bixbyite In2O3, substitutional bromine impurity at the oxygen site, charge +1, atom: In with 5 O at 2.06 to 2.22 Å and 1 Br at 2.57 Å, 2.6 Å from the defect | r2SCAN | Bader charge of In (ground state): 1.87 e | change in the Bader charge of In (from the perfect crystal): -0.07 e